DFT results

According to DFT (r2SCAN), the (111) surface of Zr2Cu2Al [Cmmm] has a work function φ of 3.85 eV.
At the DFT (r2SCAN) level, Ti4InN2 (130) [Cmcm, No. 63] shows a work function φ of 3.83 eV.
According to DFT (r2SCAN), Ru4Al3B2 (210) [P4/mmm, No. 123] has a work function φ of 4.17 eV.
According to DFT (r2SCAN), MoIr5 (010) [Cmmm, No. 65] has a work function φ of 5.12 eV.
According to DFT (r2SCAN), the (100) surface of TbAl4 [Imma] has a work function φ of 3.99 eV.
At the DFT (r2SCAN) level, TaPd12In3 (100) [Cmmm, No. 65] shows a work function φ of 4.39 eV.
At the DFT (r2SCAN) level, Mg6Pt (111) [Cmcm, No. 63] shows a work function φ of 3.75 eV.
At the DFT (r2SCAN) level, FeRh6In3 (201) [P21/m, No. 11] shows a work function φ of 4.32 eV.
According to DFT (r2SCAN), the (110) surface of MnNiAl2 [P4/mmm] has a work function φ of 4.59 eV.
At the DFT (r2SCAN) level, RhAlGe (100) [P21/m, No. 11] shows a work function φ of 4.60 eV.
At the r²SCAN+rVV10 level, CuRhTe4 (100) [P2/m, No. 10] shows a work function φ of 5.18 eV.
At the r²SCAN+rVV10 level, NdGaTe2 (010) [Pmc21, No. 26] shows a work function φ of 4.12 eV.
According to DFT (r2SCAN), Fe5Ge (01-11) [P-3m1, No. 164] has a work function φ of 3.97 eV.
At the DFT (r2SCAN) level, the (100) surface of Y6Co2In [Immm] shows a work function φ of 2.95 eV.
According to r²SCAN+rVV10, PdGeTe4 (100) [P2/m, No. 10] has a work function φ of 4.94 eV.
At the DFT (r2SCAN) level, the (100) surface of Cu5Au4Al [P4/m] shows a work function φ of 4.59 eV.
At the DFT (r2SCAN) level, the (221) surface of B2 YAu [Pm-3m] shows a work function φ of 3.10 eV.
At the r²SCAN+rVV10 level, TlCuTe (0001) [P-6m2, No. 187] shows a work function φ of 3.49 eV.
At the DFT (r2SCAN) level, Nb6Zn7 (11-20) [R-3m, No. 166] shows a work function φ of 4.54 eV.
At the DFT (r2SCAN) level, Cs2Rb4O (001) [I4/mmm, No. 139] shows a work function φ of 1.88 eV.
At the DFT-PBEsol level, the (311) surface of Sc2OsRh [Fm-3m] shows a work function φ of 3.62 eV.
According to DFT (r2SCAN), the (21-37) surface of Ta2W4Mo [R-3m] has a work function φ of 4.12 eV.
According to DFT (r2SCAN), Magnéli phase V6O11 (010) has a work function φ of 4.77 eV.
According to DFT (r2SCAN), LaNiAs2 (110) [I-4m2, No. 119] (no spin) has a work function φ of 3.36 eV.